With MS2, we obtain for HfPd2Co (P4/mmm) a DOS near E_F (about ±0.2 eV) of 0.336 states/eV per atom, a Fermi-surface average of v_F of 3.492 10⁵ m/s, a spin polarisation of the electronic states near the Fermi level of -87.40 % and a largest local spin magnetic moment μ_spin of 1.203 μ_B.
Calculations on WIr2Ga (P4/mmm) with DFT-HSE06 yield a DOS near E_F (about ±0.2 eV) of 0.198 states/eV per atom and a Fermi-surface average of v_F of 10.27 10⁵ m/s.
Calculations on A15 Cr3Pt (Pm-3n) ((111) in-plane biaxial strain of +2.25%) with DFT-PBEsol yield a DOS near E_F (about ±0.2 eV) of 1.478 states/eV per atom, a strain energy per atom of 10.77 meV/atom and a mean in-plane stress (negative in compression) of 6.143 GPa.
With DFT-PBEsol, we obtain for MgZr4Co5 (P4/mmm) (same cell size and shape as MgTi4Co5) (remark: doubtful) a DOS near E_F (about ±0.2 eV) of 0.781 states/eV per atom.
With AM05, we obtain for Ag2F3 (P4/mmm) a DOS near E_F (about ±0.2 eV) of 0.415 states/eV per atom.
With LDA (VWN), we obtain for TiCo (Pm-3m) (-3.6% uniaxial strain parallel to [111]) a DOS near E_F (about ±0.2 eV) of 1.337 states/eV per atom and a Fermi-surface average of v_F of 3.291 10⁵ m/s.
Calculations on Y2ZrIr3 (P4/mmm) ((001) in-plane biaxial strain of +2%) with LAK (remark: doubtful) yield a DOS near E_F (about ±0.2 eV) of 0.585 states/eV per atom.
Calculations on TaPtS2Se2 (Cm) with rev-vdW-DF2 yield a DOS near E_F (about ±0.2 eV) of 0.567 states/eV per atom.